First-principles data

When Pd in No. 63 is calculated with r2SCAN meta-GGA, the density of electronic states g(E) within roughly 0.2 eV on either side of the Fermi level is 1.513 states/eV per atom, the Fermi velocity averaged over the Fermi surface is 3.427 10⁵ m/s and the total-energy difference E − E_I4/mmm is 105.1 meV/atom.
We ran GGA-PBEsol on Ag3Cd in P63/mmc (+2% uniaxial strain along [11-20]) and found that its density of electronic states g(E) within roughly 0.2 eV on either side of the Fermi level is 0.233 states/eV per atom, its E(ε) − E(0) is 1.833 meV/atom and its stress along the uniaxial loading direction (positive for tension) is 1.594 GPa.
When As1 Pd5 Tl1 in No. 123 (uniaxial strain ε = +2% along [100]) is calculated with SCAN, the density of electronic states g(E) within roughly 0.2 eV on either side of the Fermi level is 0.158 states/eV per atom.
We ran PBE+D3(BJ) on S4 Se2 Sn2 Ta1 in No. 156 and found that its density of electronic states g(E) within roughly 0.2 eV on either side of the Fermi level is 0.260 states/eV per atom.
We ran GGA-PBEsol on SrCaRu2O6 in I-42m (at 12 GPa) and found that its density of electronic states g(E) within roughly 0.2 eV on either side of the Fermi level is 0.661 states/eV per atom, its spin polarization near EF is -13.53 % and its largest atomic spin magnetic moment is 0.849 μ_B.
We ran GGA-PBE on Ag1 Fe1 in No. 166 ((101̄0)-plane biaxial strain: +0.8%) and found that its density of electronic states g(E) within roughly 0.2 eV on either side of the Fermi level is 0.914 states/eV per atom, its Fermi velocity averaged over the Fermi surface is 3.830 10⁵ m/s, its spin polarization near EF is -67.80 %, its largest atomic spin magnetic moment is 2.838 μ_B, its E(ε) − E(0) is 1.083 meV/atom and its average in-plane normal stress (+ tensile, − compressive) is 1.444 GPa.
When Ba1 S1 Sb2 Ti2 in No. 123 is calculated with GGA-PBEsol, the density of electronic states g(E) within roughly 0.2 eV on either side of the Fermi level is 0.920 states/eV per atom, the spin polarization near EF is 25.27 % and the largest atomic spin magnetic moment is 0.516 μ_B.
We ran PW91 on NiAu2In3 in P3m1 and found that its density of electronic states g(E) within roughly 0.2 eV on either side of the Fermi level is 0.367 states/eV per atom.
When C1 N1 Ti2 in No. 59 (uniaxial strain ε = +1.6% along [010]) is calculated with GGA-PBEsol, the density of electronic states g(E) within roughly 0.2 eV on either side of the Fermi level is 0.294 states/eV per atom, the E(ε) − E(0) is 3.984 meV/atom and the stress along the uniaxial loading direction (positive for tension) is 8.316 GPa.
We ran revTPSS on Mo3 Sb2 in No. 166 and found that its density of electronic states g(E) within roughly 0.2 eV on either side of the Fermi level is 0.755 states/eV per atom.
When Ag3 Au3 Sn2 in No. 25 is calculated with PBEsol+D3(BJ) (remark: doubtful), the density of electronic states g(E) within roughly 0.2 eV on either side of the Fermi level is 0.310 states/eV per atom.
We ran DFT-LDA on CrVCN in P4/mmm and found that its density of electronic states g(E) within roughly 0.2 eV on either side of the Fermi level is 0.891 states/eV per atom, its Fermi velocity averaged over the Fermi surface is 2.879 10⁵ m/s and its largest atomic spin magnetic moment is 0.000 μ_B.
We ran GGA-PBE on Ag1 Ta1 in No. 65 (lattice fixed to that of WAg) and found that its density of electronic states g(E) within roughly 0.2 eV on either side of the Fermi level is 0.673 states/eV per atom and its Fermi velocity averaged over the Fermi surface is 5.860 10⁵ m/s.
We ran GGA-PBE on Al2 Pt1 in No. 139 ((001)-plane biaxial strain: -3%) and found that its density of electronic states g(E) within roughly 0.2 eV on either side of the Fermi level is 0.225 states/eV per atom, its Fermi velocity averaged over the Fermi surface is 9.678 10⁵ m/s, its E(ε) − E(0) is 25.82 meV/atom and its average in-plane normal stress (+ tensile, − compressive) is -9.373 GPa.
We ran GGA-PBE on Rh1 Ru1 in No. 12 and found that its density of electronic states g(E) within roughly 0.2 eV on either side of the Fermi level is 1.184 states/eV per atom and its Fermi velocity averaged over the Fermi surface is 4.973 10⁵ m/s.
When Co1 Fe3 Mn1 Ni3 in No. 115 is calculated with GGA-PBE (remark: not the ground state), the density of electronic states g(E) within roughly 0.2 eV on either side of the Fermi level is 1.070 states/eV per atom, the spin polarization near EF is -36.97 % and the largest atomic spin magnetic moment is 2.834 μ_B.